Simulation summary

When Nb3InN4 [Pm-3m] is calculated with GGA-PBEsol (remark: doubtful: the cell and its end members may not have kept one structure), the energy of mixing from InN and NbN in the Fm-3m structure is 233.3 meV/atom.
We ran PET-OMAD-S (machine-learned potential) on NbInN$_2$ [No. 123] (remark: doubtful: the cell and its end members may not have kept one structure) and found that its energy of mixing from InN and NbN in the Fm-3m structure is 269.2 meV/atom.